Crystal	Symmetry	System	Method	Remark	Result
In₂Al₃P₃Sb₂	R3m	(112̄0) face, 8.3 Å thick film	HSE06 hybrid DFT	-	calculated E_gap 1.50 eV
BaIrO₅	P1̄	-	HSE06 hybrid DFT	-	calculated E_gap 0.00 eV
Ta6Cr5Mn	Immm	-	SevenNet-0 (machine-learned potential)	without LO-TO splitting	highest-frequency Γ mode without LO–TO splitting 208 cm-1
Cu3VS4	I-42m	neutral Cu-on-V antisite, 32-atom cell	GGA-PBEsol	-	average outward displacement of the defect's nearest neighbors 0.022 angstrom; maximum atomic displacement in the host lattice 0.095 angstrom
Ca3N	P63/mcm	O substituting for N, 1 in 6	HISS	-	DOS near E_F (about ±0.4 eV) 0.398 states/eV per atom
Zn₂NI	Pnma	(100) face, 9.5 Å thick film	HSE06 hybrid DFT	-	surface formation energy 0.54 J m⁻²
KGeNO	Pca2₁	(100) face, 11.5 Å thick film	r2SCAN meta-GGA	-	EA 2.16 eV
Ta₂CrFe₃	R3̄m	-	r2SCAN meta-GGA	-	cell length a 4.823 angstrom; unit-cell parameter c 12.14 angstrom